Q: What does DFT (LDA) give for a rutile cell of 8 TiO2 formula units with 2 Ti replaced with Al and 1 O atom removed (monodomain (110) epilayer, +1% biaxial strain, most stable arrangement identified, sp. gr. Cm, ideal rutile crystal axes a ≤ b, constant-strain conditions at 0 K) (remark: the same calculation in r2SCAN+rVV10 missed its lab check; the cell is polar, so this may be a frozen ferroelectric's response; undoped rutile TiO2 comes out much too soft)?
A: The permittivity between fields of ±1 MV/cm (normal to the film) is 44.4, the polarization induced by 1 MV/cm (normal to the film, in the stiffer sense) is 3.19 μC/cm² and the energy density stored at 1 MV/cm (normal to the film, in the stiffer sense) is 1.54 J/cm³.

Task: estimate the DFT-PBEsol result for anatase TiO2 with 2 Ga for Ti and 2 interstitial Li in 8 formula units (lowest arrangement found, stress-free, space group P-1, the ideal anatase cell's axes a ≤ b, single domain at 0 K and fixed strain) (remark: the same calculation in r2SCAN+rVV10 missed its lab check).
Answer: permittivity between fields of ±1 MV/cm (along a) 87.4, polarization induced by 1 MV/cm (along a) 7.65 μC/cm² and energy density stored at 1 MV/cm (along a) 3.55 J/cm³

Q: What does DFT (LDA) give for rocksalt MgO with 2 Mg replaced by Be in a supercell of 16 formula units (one quasi-random cell, stress-free, space group Cm, pseudocubic axes a ≤ b ≤ c, single domain at 0 K and fixed strain) (remark: not checked against measurements; r2SCAN+rVV10 misses the rise in permittivity seen in real (Be,Mg)O films)?
A: The permittivity between fields of ±1 MV/cm (along c) is 10.4, the polarization induced by 1 MV/cm (along c, in the stiffer sense) is 0.83 μC/cm², the energy density stored at 1 MV/cm (along c, in the stiffer sense) is 0.41 J/cm³, the polarization induced by 1 MV/cm (along c, in the softer sense) is 0.83 μC/cm² and the energy density stored at 1 MV/cm (along c, in the softer sense) is 0.42 J/cm³.

Task: estimate the DFT (LDA) result for perovskite LaScO3 ((001) film at -1% biaxial strain, space group P21/m, pseudocubic axes a ≤ b, single domain at 0 K and fixed strain) (remark: not checked against measurements).
Answer: permittivity between fields of ±1 MV/cm (normal to the film) 30.8, polarization induced by 1 MV/cm (normal to the film) 2.64 μC/cm² and energy density stored at 1 MV/cm (normal to the film) 1.34 J/cm³

Task: estimate the r²SCAN+rVV10 with PBEsol's Born charges and ε∞ result for a (100) superlattice of rutile TiO2 and HfO2 (3 and 3 cation planes in turn, stress-free, space group P2, the ideal rutile cell's axes, single domain at 0 K and fixed strain) (remark: this method missed its lab check; the cell is polar, so this may be a frozen ferroelectric's response; undoped rutile TiO2 comes out much too soft).
Answer: permittivity between fields of ±1 MV/cm (normal to the layers) 36.5, polarization induced by 1 MV/cm (normal to the layers) 3.14 μC/cm² and energy density stored at 1 MV/cm (normal to the layers) 1.57 J/cm³

Q: What does DFT-PBEsol give for rutile TiO2 codoped with 1 Ga_Ti and 1 Cl_O per 8 f.u. (minimum-energy arrangement among those tried, cell and ions relaxed to zero stress, Cm, a ≤ b along the undistorted rutile axes, single-domain state, fixed cell, 0 K) (remark: the same calculation in r2SCAN+rVV10 missed its lab check; the cell is polar, so this may be a frozen ferroelectric's response; undoped rutile TiO2 comes out much too soft)?
A: The permittivity between fields of ±1 MV/cm (along b) is 71.9, the polarization induced by 1 MV/cm (along b, in the stiffer sense) is 5.99 μC/cm², the energy density stored at 1 MV/cm (along b, in the stiffer sense) is 2.72 J/cm³, the polarization induced by 1 MV/cm (along b, in the softer sense) is 6.56 μC/cm² and the energy density stored at 1 MV/cm (along b, in the softer sense) is 3.02 J/cm³.

Task: estimate the DFT (LDA) result for anatase TiO2 with 2 La for Ti and 1 Mo for Ti in 8 formula units (lowest arrangement found, stress-free, space group P1, the ideal anatase cell's axes a ≤ b, single domain at 0 K and fixed strain) (remark: the same calculation in r2SCAN+rVV10 missed its lab check; the anatase cell is probably only metastable; the anatase cell is partly reconstructed).
Answer: permittivity between fields of ±1 MV/cm (along a) 37.0, polarization induced by 1 MV/cm (along a, in the stiffer sense) 3.10 μC/cm², energy density stored at 1 MV/cm (along a, in the stiffer sense) 1.51 J/cm³, polarization induced by 1 MV/cm (along a, in the softer sense) 3.28 μC/cm² and energy density stored at 1 MV/cm (along a, in the softer sense) 1.61 J/cm³

Task: estimate the r²SCAN+rVV10 with PBEsol's Born charges and ε∞ result for the RP-type layered perovskite Sr5Ti4O13 ((001) film at +0.5% biaxial strain, space group Ccc2, the ideal Ruddlesden-Popper cell's axes a ≤ b, single domain at 0 K and fixed strain) (remark: this method missed its lab check; functionals disagree on whether it's polar; the cell is polar, so this may be a frozen ferroelectric's response; its symmetry isn't settled).
Answer: permittivity between fields of ±1 MV/cm (normal to the film) 45.0, polarization induced by 1 MV/cm (normal to the film) 3.89 μC/cm² and energy density stored at 1 MV/cm (normal to the film) 1.95 J/cm³

Q: What does DFT-PBEsol give for perovskite SrSnO3 ((001) film at +1% biaxial strain, space group Pnma, pseudocubic axes a ≤ b, single domain at 0 K and fixed strain) (remark: not checked against measurements)?
A: The permittivity between fields of ±1 MV/cm (normal to the film) is 17.4, the polarization induced by 1 MV/cm (normal to the film) is 1.45 μC/cm² and the energy density stored at 1 MV/cm (normal to the film) is 0.72 J/cm³.

Q: What does DFT-PBEsol give for SrTiO3 (perovskite, 8 f.u. cell, 2 Y in place of Sr, 2 Al in place of Ti) (one SQS supercell relaxed to zero stress, P1 symmetry, a_pc ≤ b_pc ≤ c_pc, monodomain, fixed-strain response at T = 0 K) (remark: the same calculation in r2SCAN+rVV10 missed its lab check; the cell is polar, so this may be a frozen ferroelectric's response; omits the quantum motion that keeps real SrTiO3 non-polar)?
A: The permittivity between fields of ±1 MV/cm (along a) is 90.0, the polarization induced by 1 MV/cm (along a, in the stiffer sense) is 6.88 μC/cm², the energy density stored at 1 MV/cm (along a, in the stiffer sense) is 3.12 J/cm³, the polarization induced by 1 MV/cm (along a, in the softer sense) is 8.88 μC/cm² and the energy density stored at 1 MV/cm (along a, in the softer sense) is 4.22 J/cm³.

Task: estimate the DFT (LDA) result for TiO2 in the rutile structure with Zr occupying 1 of the Ti sites in 8 formula units (monodomain C2/m phase under (001) epitaxial strain of 0%, referred to ideal rutile axes a ≤ b, fixed-strain response at 0 K) (remark: the same calculation in r2SCAN+rVV10 missed its lab check; undoped rutile TiO2 comes out much too soft).
Answer: permittivity between fields of ±1 MV/cm (normal to the film) 202, polarization induced by 1 MV/cm (normal to the film) 17.78 μC/cm² and energy density stored at 1 MV/cm (normal to the film) 8.47 J/cm³

Task: estimate the DFT (LDA) result for perovskite-type BaTiO3 in which tin replaces 7 of the titanium atoms in 8 formula units (one quasi-random cell, stress-free, space group Pm-3m, pseudocubic axes a ≤ b ≤ c, single domain at 0 K and fixed strain) (remark: not checked against measurements).
Answer: permittivity between fields of ±1 MV/cm (along c) 25.0, polarization induced by 1 MV/cm (along c) 2.13 μC/cm² and energy density stored at 1 MV/cm (along c) 1.06 J/cm³

Task: estimate the DFT (LDA) result for rock-salt MgO with 2 Be for Mg in 16 formula units (one quasi-random cell, (001) film clamped to the lattice of TiN, space group P1, pseudocubic axes a ≤ b, single domain at 0 K and fixed strain) (remark: not checked against measurements; r2SCAN+rVV10 misses the rise in permittivity seen in real (Be,Mg)O films).
Answer: permittivity between fields of ±1 MV/cm (normal to the film) 9.05, polarization induced by 1 MV/cm (normal to the film) 0.71 μC/cm² and energy density stored at 1 MV/cm (normal to the film) 0.36 J/cm³

Q: What does r²SCAN+rVV10 with PBEsol's Born charges and ε∞ give for perovskite-type BaTiO3 in which hafnium replaces 5 of the titanium atoms in 8 formula units (one quasi-random cell, stress-free, space group Amm2, pseudocubic axes a ≤ b ≤ c, single domain at 0 K and fixed strain) (remark: not checked against measurements; the cell is polar, so this may be a frozen ferroelectric's response)?
A: The permittivity between fields of ±1 MV/cm (along a) is 58.0, the polarization induced by 1 MV/cm (along a) is 5.05 μC/cm² and the energy density stored at 1 MV/cm (along a) is 2.48 J/cm³.

Q: What does DFT-PBEsol give for TiO2 in the rutile structure with Si occupying 1 of the Ti sites in 8 formula units ((110) film clamped to the lattice of SnO2, space group P1, the ideal rutile cell's axes a ≤ b, single domain at 0 K and fixed strain) (remark: the same calculation in r2SCAN+rVV10 missed its lab check; for one orientation of the dopants; the cell is polar, so this may be a frozen ferroelectric's response; undoped rutile TiO2 comes out much too soft)?
A: The permittivity between fields of ±1 MV/cm (normal to the film) is 35.8, the polarization induced by 1 MV/cm (normal to the film, in the stiffer sense) is 3.08 μC/cm² and the energy density stored at 1 MV/cm (normal to the film, in the stiffer sense) is 1.54 J/cm³.

Task: estimate the r²SCAN+rVV10 with PBEsol's Born charges and ε∞ result for a rutile cell of 16 TiO2 formula units with 2 Ti replaced with Al and 1 O atom removed (monodomain (110) epilayer, +2% biaxial strain, most stable arrangement identified, sp. gr. Cm, ideal rutile crystal axes a ≤ b, constant-strain conditions at 0 K) (remark: this method missed its lab check; the rutile cell can't hold a distortion that may lower it; for one orientation of the dopants; the cell is polar, so this may be a frozen ferroelectric's response; undoped rutile TiO2 comes out much too soft).
Answer: permittivity between fields of ±1 MV/cm (normal to the film) 51.6, polarization induced by 1 MV/cm (normal to the film, in the stiffer sense) 4.46 μC/cm² and energy density stored at 1 MV/cm (normal to the film, in the stiffer sense) 2.21 J/cm³

Q: What does r²SCAN+rVV10 with PBEsol's Born charges and ε∞ give for a rutile cell of 8 TiO2 formula units with 2 Ti replaced with Lu and 1 O atom removed (lowest-energy configuration found, relaxed at zero stress, space group Imm2, ideal rutile axes a ≤ b, single domain, clamped, 0 K) (remark: this method missed its lab check; undoped rutile TiO2 comes out much too soft)?
A: The permittivity between fields of ±1 MV/cm (along c) is 38.3, the polarization induced by 1 MV/cm (along c) is 3.30 μC/cm² and the energy density stored at 1 MV/cm (along c) is 1.64 J/cm³.

Q: What does DFT (LDA) give for (Ga, Li) co-doped rutile TiO2 (1 Ti-site Ga and 1 interstitial Li in 8 f.u.) (lowest arrangement found, stress-free, space group P-1, the ideal rutile cell's axes a ≤ b, single domain at 0 K and fixed strain) (remark: the same calculation in r2SCAN+rVV10 missed its lab check; undoped rutile TiO2 comes out much too soft)?
A: The permittivity between fields of ±1 MV/cm (along b) is 113, the polarization induced by 1 MV/cm (along b) is 9.88 μC/cm² and the energy density stored at 1 MV/cm (along b) is 4.70 J/cm³.

Task: estimate the DFT-PBEsol result for SrTiO3 (perovskite, 8 f.u. cell, 6 Y in place of Sr, 6 Al in place of Ti) (one quasi-random cell, stress-free, space group Pm, pseudocubic axes a ≤ b ≤ c, single domain at 0 K and fixed strain) (remark: not checked against measurements; omits the quantum motion that keeps real SrTiO3 non-polar).
Answer: permittivity between fields of ±1 MV/cm (along a) 27.1, polarization induced by 1 MV/cm (along a) 2.31 μC/cm² and energy density stored at 1 MV/cm (along a) 1.15 J/cm³

Q: What does DFT-PBEsol give for r-TiO2 (rutile phase) ((110) film at +2% biaxial strain, space group Ima2, the ideal rutile cell's axes a ≤ b, single domain at 0 K and fixed strain) (remark: the same calculation in r2SCAN+rVV10 missed its lab check; functionals disagree on how polar it is; the cell is polar, so this may be a frozen ferroelectric's response; undoped rutile TiO2 comes out much too soft)?
A: The permittivity between fields of ±1 MV/cm (normal to the film) is 138, the polarization induced by 1 MV/cm (normal to the film) is 12.13 μC/cm² and the energy density stored at 1 MV/cm (normal to the film) is 5.86 J/cm³.

Task: estimate the r²SCAN+rVV10 with PBEsol's Born charges and ε∞ result for rutile TiO2 with 1 La for Ti and 1 interstitial Li in 8 formula units (lowest arrangement found, stress-free, space group P1, the ideal rutile cell's axes a ≤ b, single domain at 0 K and fixed strain) (remark: this method missed its lab check; the rutile cell is partly reconstructed; the cell is polar, so this may be a frozen ferroelectric's response; undoped rutile TiO2 comes out much too soft).
Answer: permittivity between fields of ±1 MV/cm (along c) 55.3, polarization induced by 1 MV/cm (along c, in the stiffer sense) 4.51 μC/cm², energy density stored at 1 MV/cm (along c, in the stiffer sense) 2.21 J/cm³, polarization induced by 1 MV/cm (along c, in the softer sense) 5.11 μC/cm² and energy density stored at 1 MV/cm (along c, in the softer sense) 2.62 J/cm³

Task: estimate the r²SCAN+rVV10 with PBEsol's Born charges and ε∞ result for perovskite-type SrTiO3 in which calcium replaces 4 of the strontium atoms in 8 formula units (one quasi-random cell, (110) film at +2% biaxial strain, space group P1, pseudocubic axes a ≤ b, single domain at 0 K and fixed strain) (remark: this method missed its lab check; the perovskite cell's tilts and polarity may come from its cation order; for one orientation of the dopants; the cell is polar, so this may be a frozen ferroelectric's response; omits the quantum motion that keeps real SrTiO3 non-polar).
Answer: permittivity between fields of ±1 MV/cm (normal to the film) 106, polarization induced by 1 MV/cm (normal to the film, in the stiffer sense) 7.19 μC/cm² and energy density stored at 1 MV/cm (normal to the film, in the stiffer sense) 3.48 J/cm³

Q: What does r²SCAN+rVV10 with PBEsol's Born charges and ε∞ give for (In, Mo) co-doped anatase TiO2 (2 In_Ti + 1 Mo_Ti in 8 f.u.) (lowest-energy arrangement identified, zero stress, space group P1, ideal anatase setting with a ≤ b, monodomain, clamped (constant-strain) response at 0 K) (remark: this method missed its lab check; the cell is polar, so this may be a frozen ferroelectric's response)?
A: The permittivity between fields of ±1 MV/cm (along b) is 59.1, the polarization induced by 1 MV/cm (along b, in the stiffer sense) is 5.10 μC/cm², the energy density stored at 1 MV/cm (along b, in the stiffer sense) is 2.37 J/cm³, the polarization induced by 1 MV/cm (along b, in the softer sense) is 5.19 μC/cm² and the energy density stored at 1 MV/cm (along b, in the softer sense) is 2.43 J/cm³.

Q: What does DFT (LDA) give for perovskite-type SrZrO3 ((001) film coherently strained by -1% in plane, P21/m, pseudocubic frame with a ≤ b, monodomain at 0 K and fixed strain) (remark: not checked against measurements)?
A: The permittivity between fields of ±1 MV/cm (normal to the film) is 33.3, the polarization induced by 1 MV/cm (normal to the film) is 2.86 μC/cm² and the energy density stored at 1 MV/cm (normal to the film) is 1.44 J/cm³.

Task: estimate the DFT-PBEsol result for anatase TiO2 with 4 Hf for Ti in 8 formula units (one quasi-random cell, stress-free, space group P21, the ideal anatase cell's axes a ≤ b, single domain at 0 K and fixed strain) (remark: the same calculation in r2SCAN+rVV10 missed its lab check; seems to include a switch that may be irreversible; the cell is polar, so this may be a frozen ferroelectric's response).
Answer: permittivity between fields of ±1 MV/cm (along b) 87.4, polarization induced by 1 MV/cm (along b, in the stiffer sense) 3.29 μC/cm², energy density stored at 1 MV/cm (along b, in the stiffer sense) 1.52 J/cm³, polarization induced by 1 MV/cm (along b, in the softer sense) 12.00 μC/cm² and energy density stored at 1 MV/cm (along b, in the softer sense) 2.14 J/cm³

Q: What does r²SCAN+rVV10 with PBEsol's Born charges and ε∞ give for perovskite-type BaTiO3 ((110) film clamped to the lattice of SrRuO3, space group Amm2, pseudocubic axes a ≤ b, single domain at 0 K and fixed strain) (remark: this method missed its lab check; the cell is polar, so this may be a frozen ferroelectric's response)?
A: The permittivity between fields of ±1 MV/cm (normal to the film) is 35.8, the polarization induced by 1 MV/cm (normal to the film, in the stiffer sense) is 2.88 μC/cm² and the energy density stored at 1 MV/cm (normal to the film, in the stiffer sense) is 1.41 J/cm³.

Q: What does r²SCAN+rVV10 with PBEsol's Born charges and ε∞ give for SrTiO3 (perovskite, 8 f.u. cell, 1 Ta in place of Ti, 1 N in place of O) (most favorable arrangement found, cell and ions relaxed, space group P1, pseudo-cubic axes with a ≤ b ≤ c, monodomain fixed-strain response at 0 K) (remark: this method missed its lab check; seems to include a switch that may be irreversible; the cell is polar, so this may be a frozen ferroelectric's response; omits the quantum motion that keeps real SrTiO3 non-polar)?
A: The permittivity between fields of ±1 MV/cm (along a) is 199, the polarization induced by 1 MV/cm (along a, in the stiffer sense) is 11.69 μC/cm², the energy density stored at 1 MV/cm (along a, in the stiffer sense) is 4.57 J/cm³, the polarization induced by 1 MV/cm (along a, in the softer sense) is 23.30 μC/cm² and the energy density stored at 1 MV/cm (along a, in the softer sense) is 4.09 J/cm³.

Task: estimate the DFT (LDA) result for anatase-phase TiO2 with 1 Ti replaced by Mg and 2 O replaced by F in a cell of 16 formula units (lowest-energy arrangement identified, zero stress, space group C2, ideal anatase setting with a ≤ b, monodomain, clamped (constant-strain) response at 0 K) (remark: the same calculation in r2SCAN+rVV10 missed its lab check).
Answer: permittivity between fields of ±1 MV/cm (along b) 50.3, polarization induced by 1 MV/cm (along b, in the stiffer sense) 4.35 μC/cm², energy density stored at 1 MV/cm (along b, in the stiffer sense) 2.16 J/cm³, polarization induced by 1 MV/cm (along b, in the softer sense) 4.38 μC/cm² and energy density stored at 1 MV/cm (along b, in the softer sense) 2.18 J/cm³

Task: estimate the DFT (LDA) result for the RP-type layered perovskite Sr3Ti2O7 ((001) film at +2% biaxial strain, space group Cmc21, the ideal Ruddlesden-Popper cell's axes a ≤ b, single domain at 0 K and fixed strain) (remark: the same calculation in r2SCAN+rVV10 missed its lab check; functionals give different space groups; the cell is polar, so this may be a frozen ferroelectric's response).
Answer: permittivity between fields of ±1 MV/cm (normal to the film) 22.9, polarization induced by 1 MV/cm (normal to the film) 1.94 μC/cm² and energy density stored at 1 MV/cm (normal to the film) 0.97 J/cm³

Q: What does r²SCAN+rVV10 with PBEsol's Born charges and ε∞ give for a rutile TiO2 supercell (16 formula units) with 1 Ba and 2 Ta substituting for Ti atoms (lowest-energy configuration found, relaxed to zero stress, space group P1, ideal rutile axes with a ≤ b, single domain at 0 K and constant strain) (remark: this method missed its lab check; the rutile cell is partly reconstructed; the rutile cell can't hold a distortion that may lower it; the cell is polar, so this may be a frozen ferroelectric's response; undoped rutile TiO2 comes out much too soft)?
A: The permittivity between fields of ±1 MV/cm (along c) is 182, the polarization induced by 1 MV/cm (along c, in the stiffer sense) is 14.06 μC/cm², the energy density stored at 1 MV/cm (along c, in the stiffer sense) is 6.74 J/cm³, the polarization induced by 1 MV/cm (along c, in the softer sense) is 18.02 μC/cm² and the energy density stored at 1 MV/cm (along c, in the softer sense) is 9.76 J/cm³.

Task: estimate the DFT-PBEsol result for (La, Ta) co-doped anatase TiO2 (1 La_Ti + 1 Ta_Ti in 16 f.u.) (lowest-energy arrangement identified, zero stress, space group C2, ideal anatase setting with a ≤ b, monodomain, clamped (constant-strain) response at 0 K) (remark: the same calculation in r2SCAN+rVV10 missed its lab check; the cell is polar, so this may be a frozen ferroelectric's response).
Answer: permittivity between fields of ±1 MV/cm (along b) 43.3, polarization induced by 1 MV/cm (along b, in the stiffer sense) 3.71 μC/cm², energy density stored at 1 MV/cm (along b, in the stiffer sense) 1.84 J/cm³, polarization induced by 1 MV/cm (along b, in the softer sense) 3.78 μC/cm² and energy density stored at 1 MV/cm (along b, in the softer sense) 1.89 J/cm³

Task: estimate the DFT-PBEsol result for rocksalt MgO with 4 Mg replaced by Be in a supercell of 16 formula units (one quasi-random cell, (111) film at +2% biaxial strain, space group P1, pseudocubic axes a ≤ b ≤ c, single domain at 0 K and fixed strain) (remark: not checked against measurements; for one orientation of the dopants; r2SCAN+rVV10 misses the rise in permittivity seen in real (Be,Mg)O films).
Answer: permittivity between fields of ±1 MV/cm (normal to the film) 10.2, polarization induced by 1 MV/cm (normal to the film) 0.81 μC/cm² and energy density stored at 1 MV/cm (normal to the film) 0.41 J/cm³